DFT-HSE06 run on hexagonal La2O3 (P-3m1, trigonal), Hf_La-V_O complex, charge 0, spin 1/2, on the O site with 4 La at a mean 2.39 Å, about Cs symmetry, nucleus: O with 1 Hf at 2.04 Å and 3 La at 2.38 to 2.47 Å, 2.45 Å from the atom with the most spin, mean of 2 alike (remark: this charge is never the stable one) finished: principal ¹⁷O hyperfine value (smallest in size) = 1.97 MHz, principal ¹⁷O hyperfine value (middle in size) = 2.56 MHz, principal ¹⁷O hyperfine value (largest in size) = -8.92 MHz, core-polarization part of the isotropic ¹⁷O hyperfine coupling = 2.53 MHz
HISS run on Ge3≡Ge• dangling bond near the Al2O3/Ge(001) interface, 0.6 Å into the Ge from interface 2, the lower (001) face of Ge against Al2O3, total charge 0, reaction: Ge-H → bare Ge + H in a nearby bond (remark: one path at one site in one model; not checked against measurements) finished: forward barrier = 2.37 eV, reverse barrier = 0.85 eV, reaction energy (final less initial state) = 1.52 eV
r2SCAN+rVV10//rev-vdW-DF2 run on the reaction Ti(CH3)2Cp2* → Ti(CH2)(CH3)Cp2* + H* on Si-terminated C54-TiSi2(111) precovered with 8.8 Cl per nm², 1.82 nm² cell (remark: the same calculation in rev-vdW-DF2 missed its lab check on clean surfaces' barriers; the barrier may be far too high, as the path may not begin at the reactant's lowest pose; the surface itself rearranges; counts from the reactant's rearranged layer; the top may be too high, as its layer is in a higher form than the reactant's; may include a further rebuilding of the surface; only an estimate, as no saddle converged; it binds differently on the clean surface) finished: energy of the transition state less that on the clean surface, both relative to the gas = 2.59 eV
DFT-r2SCAN run on Ga-Zn-O in the amorphous phase (Ga:Zn at. ratio 1:1), O atom (of those within 4 Å) whose 1s level changes most at interstitial H (charge -1) (remark: such values missed their lab check; a learned potential made the glass; some sites aren't minima in HSE06; some sites include a lasting rearrangement of the glass; most sites probably have a lower form) finished: size of the quadrupole coupling C_Q of ¹⁷O (mean over 34 sites) = 3.91 MHz, size of the quadrupole coupling C_Q of ¹⁷O (lowest of 34 sites) = 1.77 MHz, size of the quadrupole coupling C_Q of ¹⁷O (highest of 34 sites) = 5.65 MHz, scatter (1σ) of the size of the quadrupole coupling C_Q of ¹⁷O (over 34 sites) = 1.07 MHz, size of the quadrupole coupling C_Q of ¹⁷O (mean over the 9 sites where it's bonded to 2 Ga and 1 Zn) = 4.79 MHz, size of the quadrupole coupling C_Q of ¹⁷O (mean over the 6 sites where it's bonded to 2 Ga and 2 Zn) = 3.05 MHz
DFT-r2SCAN run on diamond-cubic Ge (Fd-3m), B on Ge's site next to interstitial O, at the measured lattice, charge -1, C1 but nearly Cs symmetry, local vibrational mode: the 3rd highest of 5, mainly a stretch of Ge-B finished: isotope shift of the harmonic wavenumber (¹⁰B in place of ¹¹B at the defect's B) = 24.1 cm-1, isotope shift of the harmonic wavenumber (¹⁸O in place of ¹⁶O at the defect's O) = -0.6 cm-1
r2SCAN on r2SCAN+rVV10 geometries run on bare, unpassivated (110) InP, surface In atom (bonded to 3 P, and to 2 F of the adsorbate; 2.4 Å below the adsorbate-free surface's top heavy atom) beside reacted ClF3 (split into Cl (on In and P), 2 × F (on In) and F (on P)), surface coverage 0.68 nm⁻² (remark: other products may be lower) finished: Bader charge of In (ground state) = 1.32 e, Bader charge of In (with the core hole, counting its charge) = 1.54 e
PBEsol on HSE06 geometries run on AlN, S_N-V_Al complex, charge -1, spin 1/2, about C1 symmetry, nucleus: Al with 4 N at 1.87 to 1.90 Å, 1.87 Å from the atom with the most spin finished: quadrupole coupling eQVzz/h of ²⁷Al = 3.81 MHz, net spin on the atom (in its Voronoi cell) = 0.002 electrons
LAK on r2SCAN geometries run on In-Ga-Zn oxide (amorphous, 5:1:6 metal atomic ratio), Zn atom (neighbours O at 1.96, 2.03 and 2.03 Å; H at 1.68 Å; nearest metal Zn at 2.87 Å; 1.68 Å from the defect) at two interstitial H from a split H2 (charge 0; as one H on metal and a hydroxyl; the metals nearest to either H are Zn at 1.7 Å, Zn at 1.8 Å, In at 2.7 Å, Zn at 2.7 Å and Zn at 2.7 Å) (remark: such values missed their lab check; a learned potential made the glass) finished: quadrupole coupling C_Q of ⁶⁷Zn = 14.2 MHz, field-gradient asymmetry η = 0.83
r2SCAN+rVV10 run on GaN(0001) with 3 F per 4 outermost Ga atoms, top Ga atom (originally bonded to 3 N and 3 F) carrying 3 Br (the surface has 3 F fewer), surface unit cell of 1.40 nm² (remark: a state may be metastable; the polar slab has an unscreened field) finished: Bader charge of the Ga atom = 1.66 e, total Bader charge of the ligands = -1.47 e, outward displacement of the Ga atom = -0.13 Å, length of the Ga atom's shortest bond to the surface = 1.92 Å, number of the Ga atom's remaining bonds to the surface = 3
harmonic transition-state theory on RPBE//rev-vdW-DF2 run on reaction Si3H8* → SiH3SiH2* + SiH3* on Si-terminated Mo3Si(110) whose surface already holds 3.0 CO per nm², 1.35 nm² surface supercell finished: log10 of the reaction probability per collision from the gas (300 °C, if the layer doesn't block it) = -2.6
DFT-r2SCAN run on Si on Hf's site near the interface of monoclinic HfO2(001) on amorphous SiO2, 5.8 Å into the monoclinic HfO2 from interface 1, at a site bonded to 7 O (remark: one site in one model; its depth differs with its charge; the same calculation in HSE06 missed its lab check) finished: effective correlation energy U (charge 0) = 3.91 eV
r2SCAN+rVV10 run on organosilicate glass (SiCOH) with 25% of its bridges as Si-CH2-Si (Si32C16O48H32 model), reaction Si-O + CH3OH → Si-OCH3 + H-O of one molecule with one Si-O bond, in the transition-state structure for one 1.63 Å bond of the attacked SiO4 unit, selected for a low-energy TS, the leaving O bridging 2 Si at an angle of 134° (remark: the glass is a bond-switching model) finished: imaginary wavenumber with the rest of the glass held still = 107 cm-1, distance from the attacked Si to the leaving O = 1.97 Å, distance from the attacked Si to the molecule's O = 1.78 Å, distance from the molecule's O to the transferred H = 1.34 Å, distance from the leaving O to the transferred H = 1.09 Å
PBE0-D3(BJ)/SMD//B3LYP-D4 with 12 explicit outer waters run on the aqueous equilibrium [Zn(H2O)6]²⁺ + C7H4O3²⁻ ⇌ [Zn(C7H4O3)(H2O)4] + 2 H2O, ligand, in any protonation state: salicylate (remark: the same calculation in ωB97M-V/SMD missed its lab check; the method's mean absolute error on like measurements is 3.3 log units; a structure keeps a stray imaginary mode) finished: log10 of the binding constant at 25 °C = 9.5
r2SCAN on r2SCAN+rVV10 geometries run on a-Y2Si2O7, one Kr atom, guest in the most stable position of one cell, its centre 2 Å from the nearest atom of the empty glass, nearest guest–host pair Kr–O at 2.89 Å (remark: not checked against measurements; a learned potential made the glass; bonds of the glass change) finished: solution energy (from the free gas, negative if bound) = 1.46 eV
r2SCAN with half a core hole run on Ga-Zn-O in the amorphous phase (Ga:Zn at. ratio 1:2), mean spectrum of 8 random O atoms, melt-quench model no. 3, without defects, 1 eV smearing, energy calibration from the experimental ZnO peak position (remark: such values missed their lab check; a learned potential made the glass) finished: onset of the O K-edge absorption (where the cross-section reaches 0.25 Mb) = 532.53 eV, centroid of the O K-edge absorption (over 528 to 548 eV) = 539.10 eV, peak energy of the O K-edge absorption (the only peak) = 537.0 eV
LAK + defect scattering theory run on Al2Ti (Cmmm, orthorhombic), O_i-V_Ti complex, in the setting with a < b (remark: not checked against measurements) finished: residual resistivity in the dilute limit (averaged over directions) = 57.3 μΩ cm per at.%